{"formula": "Ga3Al2P4As", "sg": "Cm, No. 8", "case": "+1% uniaxial strain parallel to [001]", "xc": "LDA", "remark": "doubtful", "electron band mass [m0]": 0.36}
{"formula": "MnCoNi2", "sg": "Pmmm", "case": "+1.5% uniaxial strain along [010]", "xc": "GGA-PBE", "calculated band gap [eV]": 0.00}